According to r2SCAN meta-GGA, tetragonal La-Co-Ga-Sn compound La2CoGa4Sn2 in I4/mmm has a 5p orbital population per Sn atom (occupied states) of 2.5 and an occupied Sn 5p band centre relative to EF of -3.19 eV.
According to r2SCAN meta-GGA, tetragonal Sc-Pt-Au compound ScPt2Au in I-4m2 has a 3d orbital population per Sc atom (occupied states) of 1.8, an occupied Sc 3d band centre relative to EF of -2.90 eV, a 5d orbital population per Pt atom (occupied states) of 9.1, an occupied Pt 5d band centre relative to EF of -2.90 eV, a 5d orbital population per Au atom (occupied states) of 9.6 and an occupied Au 5d band centre relative to EF of -4.76 eV.
According to r2SCAN meta-GGA, fransoletite (Ca3Be2(HPO4)2(PO4)2·4H2O) has a 1s orbital population per H atom (occupied states) of 0.4, a mean energy of the filled hydrogen 1s states measured from the valence band edge of -6.79 eV, a 3p orbital population per P atom (occupied states) of 1.1, a mean energy of the filled phosphorus 3p states measured from the valence band edge of -4.99 eV, a 2p orbital population per O atom (occupied states) of 5.1 and a mean energy of the filled oxygen 2p states measured from the valence band edge of -2.92 eV.
At the r2SCAN meta-GGA level, orthorhombic palladium indium antimonide (Pd4InSb) in Pnma shows a 4d orbital population per Pd atom (occupied states) of 9.4, an occupied Pd 4d band centre relative to EF of -2.92 eV, a 5s orbital population per In atom (occupied states) of 1.1, an occupied In 5s band centre relative to EF of -6.08 eV, a 5p orbital population per In atom (occupied states) of 2.0 and an occupied In 5p band centre relative to EF of -3.30 eV.